First-principles data

When atomic H adsorbed on Al-terminated θ-CuAl2(001) precovered with 16.4 H per nm² (slab area 1.46 × 10⁻¹⁴ cm² per cell) is calculated with rev-vdW-DF2 (remark: the surface itself rearranges; the search may have missed a lower arrangement of the layer; may include a further rebuilding of the surface), the shortest bond from adsorbate H to surface Al is 1.60 Å.